Computed values

When a neutral N vacancy (next to 2 Si) in ZrSi5N8 (space group I-4) (28-atom cell) is calculated with DFT-LDA (remark: doubtful: the moment doesn't fit the electron count, so bands are partly filled on this k-mesh), the net spin magnetic moment per cell is 0.828 μ_B and the maximum atom-resolved spin moment is 0.122 μ_B.
We ran DFT (PBE) on a Bi-on-Si substitution (BiSi) in stishovite (silica) (site fraction 1/8) (remark: doubtful) and found that its net spin magnetic moment per cell is 0.498 μ_B and its maximum atom-resolved spin moment is 0.132 μ_B.
When the neutral Mn self-interstitial (Mn(i)) in CsMnSb (space group P4/nmm) (24-atom supercell) is calculated with r2SCAN meta-GGA, the net spin magnetic moment per cell is 3.008 μ_B and the maximum atom-resolved spin moment is 4.155 μ_B.
We ran DFT (PBE) on C substituting for N (4-fold site) in AlB2N3 (space group Imm2) (1 in 15) and found that its net spin magnetic moment per cell is 0.999 μ_B and its maximum atom-resolved spin moment is 0.321 μ_B.
When a Te-on-Br substitution (TeBr) in wurtzite silver bromide (site fraction 1/24) is calculated with r²SCAN+D4, the net spin magnetic moment per cell is 1 μ_B and the maximum atom-resolved spin moment is 0.186 μ_B.
When Al substituting for Mn in H4FeMnO4 (space group P2/m) (1 in 4) is calculated with r²SCAN+rVV10 (remark: not the ground state), the net spin magnetic moment per cell is 30.07 μ_B and the maximum atom-resolved spin moment is 4.254 μ_B.
We ran r2SCAN meta-GGA on a neutral vacant O site (VO) (next to 2 Ti and 1 Zr) in ordered Hf0.25Zr0.25Ti0.5O2 (space group C222) (36-atom supercell) (remark: doubtful) and found that its net spin magnetic moment per cell is 2 μ_B.
We ran r2SCAN meta-GGA on a neutral vacant Y site (VY) in LaYAl2O6 (space group R32) (40-atom supercell) and found that its net spin magnetic moment per cell is 3 μ_B and its maximum atom-resolved spin moment is 0.313 μ_B.
When a neutral vacant In site (VIn) in ordered In0.5Al0.5As0.5Sb0.5 (space group R3m) (28-atom supercell) is calculated with DFT (PBE) (remark: doubtful: the moment doesn't fit the electron count, so bands are partly filled on this k-mesh), the net spin magnetic moment per cell is 1.492 μ_B and the maximum atom-resolved spin moment is 0.221 μ_B.
We ran DFT (PBE) on a Pb-on-Ga substitution (PbGa) in ordered Ga0.25Al0.75N (space group P-42m) (-3% (001) epitaxial strain, dopant fraction 1/4) and found that its net spin magnetic moment per cell is 0.969 μ_B and its maximum atom-resolved spin moment is 0.137 μ_B.
We ran DFT (PBEsol) on a neutral vacant K site (VK) (10-fold site) in K4ZnP2 (space group R-3m) (biaxially strained by +1% in the (0001) plane, cell of 28 atoms) and found that its net spin magnetic moment per cell is 1 μ_B and its maximum atom-resolved spin moment is 0.051 μ_B.
We ran r²SCAN+rVV10 on a neutral Cl vacancy (4-fold site) in cotunnite (PbCl2) (space group Pnma) (24-atom cell) and found that its net spin magnetic moment per cell is 1 μ_B and its maximum atom-resolved spin moment is 0.121 μ_B.